Calculated properties

rock-salt ZnO in Fm-3m, -0.5% uniaxial strain along [111] / DFT-PBEsol / static dielectric constant κ: 25.3 [measured: unstrained ZnO (P63mc): static permittivity 8.84]
CaCdSe2 in R-3m, #166 / DFT-PBEsol / average electron effective mass: 0.13 mₑ
Y3NiAl3Ge2 in P-62m, #189 / MS2 / enthalpy of formation: -0.79 eV per atom
K2H2S in C2/c, #15 / DFT (LDA) / atomic volume: 18.5 Å3/atom